Simulation summary

HSE06 gives lutetium hafnate pyrochlore a computed smallest direct gap of 4.29 eV, a bandgap calculated with spin–orbit coupling (SOC) of 4.23 eV, a ρ_calc of 9.72 g/cc and an energy relative to competing phases of 80 meV atom⁻¹. In the lab, Lu2Hf2O7 (disordered fluorite, Fm-3m) shows a density of 9.4 g/cm³ (approximate value).